Calculated properties

Compound; System; Functional; Remark; Estimated residual outward kinetic energy of ZrO₂ after escape, for a recoil energy of 18.23 eV [eV]; Estimated residual outward kinetic energy of ZrO₂ after escape, for a recoil energy of 21.85 eV [eV]; Estimated residual outward kinetic energy of ZrO₂ after escape, for a recoil energy of 26.38 eV [eV]; Estimated residual outward kinetic energy of ZrO after escape, for a recoil energy of 33.33 eV [eV]
clean m-ZrO₂(1̄11); recoil ejection of Zr from the surface, Zr atom 0.90 Å below the topmost atom, with 6 Zr-O bonds to the surface, recoil along the outward surface normal, 1.33 nm² cell, 0 K; r2SCAN molecular dynamics; "not checked against measurements; the free atom's calculated spin isn't the real one's"; 0.41; 2.54; 5.16; 8.44